When NbZrHfAlO$_{8}$ (space group I$\bar{4}$) is calculated with SevenNet-l3i5 (machine-learned potential) (remark: doubtful: the cell and its end members may not have kept one structure), the energy of mixing from AlZr2NbO8 and AlHf2NbO8 in the I-4 structure is 1.479 meV/atom.